Calculated properties

La2Y4Sn3N2 (I-4m2) was studied in MS-B86bl, where its density of states within about 0.4 eV of the Fermi level equals 0.208 states/eV per atom.

Within LDA, a NbCo3Al2(101) slab (P4/mmm) (t_film = 10.6 Å) is found to have a work function of 4.35 eV.

Within LDA, F substituting for B in Cr2B (I4/mcm) (on 1 of 8 sublattice sites) (remark: doubtful: it includes the strain energy of another functional's geometry) is found to have a substitution energy of 3.16 eV.

Within PBEsol, a NaNiO2(010) slab (P2_1/c) (t_film = 9.0 Å) is found to have a surface energy of 1.10 J/m2.

Li substituting for Ga in Zr5Co2Ga (I4/mcm) (1 in 4) was studied in r2SCAN+SOC, where its substitution energy equals 2.27 eV.

The (110) surface of Ta4Ru3Al (P4/mmm) (10.6 Å film) was studied in r2SCAN, where its mean distance to the nearest neighbour equals 2.637 Å, its distance between the film's outermost nuclei equals 9.122 Å and its shortest distance between two atoms equals 2.475 Å.

Within BEEF-vdW, Ge2Si7C (Imm2) is found to have a theoretical gap between filled and empty levels of 0.112 eV.

The (100) surface of CdTe (Pbca) (7.8 Å film) was studied in PBEsol, where its ionization potential equals 5.35 eV. Experimentally, CdTe (F-43m) has an ionisation energy of 5.7 eV.

Within r2SCAN, neutral Mg on the Se site (site 2 of 2) in MgMnSe2O8 (I-4m2) (36-atom host supercell) is found to have a net spin moment of the cell of 11 μB.

Within HSE06, a thin (100)-oriented layer of VGeSb (≈7-Å-thick layer with the outermost V substituted by Ti, indices in the ordered crystal's lattice basis) is found to have a density of states within about 0.2 eV of the Fermi level of 0.470 states/eV per atom.

N substituting for S (next to 3 Cu and 1 Ge) in Cu2GeS3 (Imm2) (on 1 of 15 sublattice sites) was studied in r2SCAN+SOC (remark: doubtful: it includes the strain energy of another functional's geometry), where its substitution energy equals 1.90 eV.

A neutral N monovacancy in Mn2RuC6N6 (P-31m) (30-atom host supercell) was studied in r2SCAN+rVV10 (remark: doubtful), where its net spin moment of the cell equals 3 μB and its largest spin moment on one atom equals 4.397 μB.